First-principles data

We ran r²SCAN+rVV10//rev-vdW-DF2 on the WO$_2$Br$_2$/W(110) adsorption system (remark: the same calculation in rev-vdW-DF2 missed its lab check; a bond is so stretched that an adsorbate may be little more than its pieces) and found that its adsorption energy (negative if bound) is -5.34 eV and its formation energy (against W(s), HBr(g), H2O(g) and H2(g)) is -5.98 eV. When MgCp2 adsorbed on Ru(0001), with a full layer of H in fcc hollows (coverage 0.99 per nm², intact) is calculated with vdW-DF2 (remark: not checked against measurements), the adsorption energy (negative if bound) is -0.47 eV. When CF3 adsorbed on fluorinated monoclinic HfO2(-111), with 18.3 F per nm² (coverage 0.76 per nm², intact) is calculated with RPBE-D3//r²SCAN+rVV10 (remark: not checked against measurements; the surface is metastable, as it has a lower form), the adsorption energy (negative if bound) is -0.07 eV. We ran HSE06-D3//r²SCAN+rVV10 on Pt(MeCp)Me3 adsorbed on a free monolayer of MoS2 (adsorbed as the whole molecule, 0.72 per square nanometre) (remark: not checked against measurements) and found that its adsorption energy (negative if bound) is -0.85 eV. When hydroxylated wurtzite ZnO(10-10) with 3.0 terminal OH, 3.0 bridging OH and 3.0 H$_2$O per nm², with HCOOH adsorbed (adsorbed as the whole molecule, 0.75 per square nanometre) is calculated with r²SCAN+rVV10 (remark: not checked against measurements; at best metastable, as a reacted form is lower in r2SCAN+rVV10), the adsorption energy (negative if bound) is -0.84 eV. We ran rev-vdW-DF2//r²SCAN+rVV10 on HfCp(NMe2)3 adsorbed on fluorinated monoclinic ZrO2(-111), with 18.0 F per nm² (adsorbed as the whole molecule, 0.75 per square nanometre) (remark: not checked against measurements; the surface is metastable, as it has a lower form; a bond of the surface opens) and found that its adsorption energy (negative if bound) is -1.50 eV. We ran ωB97M-V//r²SCAN+rVV10 on HexSH adsorbed on amorphous SiO2 with 4.1 OH per nm² (adsorbed as the whole molecule, 0.69 per square nanometre) (remark: the same calculation in r2SCAN+rVV10 missed its lab check; one small patch, and a learned potential made the glass; the surface is metastable, as it has a lower form) and found that its adsorption energy (negative if bound) is -1.06 eV. When iPrOH adsorbed on Si(111), with one H on each top Si atom (adsorbed as the whole molecule, 0.87 per square nanometre) is calculated with r²SCAN+rVV10 (remark: not checked against measurements), the adsorption energy (negative if bound) is -0.26 eV. We ran ωB97M-V//r²SCAN+rVV10 on SiMe3(NMe2) adsorbed on hydroxylated α-Al2O3(0001), with 15.3 bridging OH per nm² (adsorbed as the whole molecule, 0.73 per square nanometre) (remark: not checked against measurements) and found that its adsorption energy (negative if bound) is -0.86 eV. We ran r²SCAN+rVV10//rev-vdW-DF2 on the Al(CH$_3$)Cl$_2$/Rh(211) adsorption system (remark: the same calculation in rev-vdW-DF2 missed its lab check; some starts fell apart, so it may be short-lived; the slab's lower magnetic state isn't used) and found that its adsorption energy (negative if bound) is -3.30 eV and its formation energy (against Al(s), CH4(g), HCl(g) and H2(g)) is -4.85 eV. When AlCl3 on AlN(0001) with the top Al atoms 75% OH- and 25% H2O-covered (undissociated, 1.00 molecules/nm²) is calculated with HSE06-D3//r²SCAN+rVV10 (remark: not checked against measurements; the slab has an unscreened polarization field; counts from the monomer, though the vapour can be largely dimers; the surface is metastable, as it has a lower form; a bond of the surface opens), the adsorption energy (negative if bound) is -3.04 eV. When BuNH2 adsorbed on Si0.5Ge0.5(100)-(2×1), with one H on each dimer atom (adsorbed as the whole molecule, 0.82 per square nanometre) is calculated with ωB97M-V//r²SCAN+rVV10 (remark: not checked against measurements; one random arrangement of the alloy), the adsorption energy (negative if bound) is -0.49 eV. We ran RPA@PBEsol//r²SCAN+rVV10 on atomic O adsorbed on bare anatase TiO2(101) (coverage of 0.86 nm⁻²) (remark: not checked against measurements) and found that its adsorption energy (negative if bound) is -1.72 eV. We ran r²SCAN+rVV10 on EtSH adsorbed on TiN(111), with a full layer of NH in the places of the next N (adsorbed as the whole molecule, 1.08 per square nanometre) (remark: not checked against measurements; an idealized termination) and found that its adsorption energy (negative if bound) is -0.43 eV. We ran HSE06-D3//r²SCAN+rVV10 on MoO$_2$Cl$_2$ on hydroxylated hexagonal La$_2$O$_3$(0001) at 10.0 OH nm⁻² (adsorbed as the whole molecule, 0.83 per square nanometre) (remark: not checked against measurements; partly dissociated, with a bond stretched by over 18%; one of several forms of this termination; the surface is metastable, as it has a lower form; a bond of the surface opens) and found that its adsorption energy (negative if bound) is -3.30 eV. When SiH$_3$F adsorbed on the Si-terminated (112) surface of tetragonal MoSi$_2$ is calculated with r²SCAN+rVV10//rev-vdW-DF2 (remark: the same calculation in rev-vdW-DF2 missed its lab check), the adsorption energy (negative if bound) is -0.30 eV and the formation energy (against HF(g), SiH4(g) and H2(g)) is -1.46 eV.